Calculated properties

HSE06-D3(BJ)//r2SCAN+rVV10 predicts that the reaction SiH3(g) + H* → SiH4(g) (abstraction by a radical) at a surface Si atom that is rebonded to a step on H-terminated Si(001)-(2×1) with rebonded SB steps (surface supercell of 4.73 nm²) (remark: not checked against measurements; the surface has already gained unpaired spins) has a ΔE_ads before reaction (negative if bound) of -0.83 eV. RPBE//r2SCAN+rVV10 predicts that the reaction O-ZrI3* + NH3 → O-ZrI2(NH2)* + HI (co-reactant's ligand exchange; following O-H* + ZrI4 → O-ZrI3* + HI; the grafted Zr is bonded to one O and one OH of the surface) on (101)-oriented alpha-cristobalite SiO2 with a silanol number of 4.9 OH/nm2 (all single silanols) (simulation cell of area 1.63 nm²) (remark: not checked against measurements) has a pre-reaction adsorption energy (negative = energetically favorable) of -0.69 eV, a reaction energy with reactants and products at infinite separation of 0.67 eV, a ΔE_rxn (separated reactants → separated products, best site found) of 0.57 eV, a ΔE_rxn from separated reactants to products still adsorbed on the surface of 0.58 eV and a desorption energy of the gas-phase product of 0.09 eV. rev-vdW-DF2//r2SCAN+rVV10 predicts that the reaction O-AlH2(NEtMe2)* + H2O → O-AlH(OH)(NEtMe2)* + H2 (co-reactant's ligand exchange; following O-H* + AlH3(NEtMe2) → O-AlH2(NEtMe2)* + H2; the grafted Al is bonded to one O and one OH of the surface) on α-Al2O3(0001), hydroxylated, 15.3 bridging OH groups/nm² (surface supercell of 1.37 nm²) (remark: not checked against measurements) has a ΔE_ads before reaction (negative if bound) of -0.62 eV. r2SCAN+rVV10 predicts that the reaction Zr(NMe2)4 → Zr(NMe2)3* + NMe2* (dissociative adsorption) on bare Ge(100) with asymmetric dimers in a p(2×2) arrangement (surface supercell of 1.28 nm²) (remark: not checked against measurements) has a ΔE_ads before reaction (negative if bound) of -3.12 eV, an overall reaction energy, from the separated reactants to the product of -2.74 eV and a reaction energy at the most stable site found, from separated reactants to product of -2.90 eV. HSE06-D3(BJ)//r2SCAN+rVV10 with a ωB97M-V cluster correction gives the etch step (*N)2(*NH)GeF + HCl(g) → (*N)2GeClF···*NH2 (HCl adding across the Ge-N back bond (to *NH); Ge in place of the reacting Si atom) on β-Si3N4(0001) with 6.0 NH2 and 6.0 NH per nm² (1.50 nm² cell) (remark: not checked against measurements; a proton is already shared or passed in the adsorbed state) an energy of adsorption before reaction (negative = favourable) of -1.00 eV. HSE06-D3(BJ)//r2SCAN+rVV10 gives the etch step *HfF4 + HF(g) → *HfF4-F + H (on 1 O), where F is shared with Hf (HF splitting its H-F bond) on a-HfO2 with an areal fluorine density of 6.7×10¹⁴ cm⁻² (initial bond lengths at one Hf site: Hf–O 1.96, 2.03, 2.03 Å, Hf–F 2.16, 2.18, 2.25, 2.43 Å, cell area 1.19 nm²) (remark: not checked against measurements; one patch of a glass that a learned potential made; one site of one small amorphous model; the surface is metastable, as it has a lower form) an adsorption energy of the reactant in the initial state, negative when bound of -1.06 eV. ωB97M-V//r2SCAN+rVV10 with a CCSD(T) cluster correction gives the etch step (*C)2CF2 + H(g) → (*C)CHF2 + *C• (H• breaking the C-C back bond; once the site has reacted with 1 F2) on diamond(100)-(2×1), with one F on each dimer atom (1.01 nm² cell) (remark: not checked against measurements) an adsorption energy of the reactant in the initial state, negative when bound of -0.01 eV and a reaction energy ΔEr from the isolated reactants to the product of -2.06 eV.